Computed values

Ga1 Ge1 N3 Zn1 [Cc, #9], (100) facet
functional: r²SCAN
remark: may be polar
surface energy: 2.08 J/m²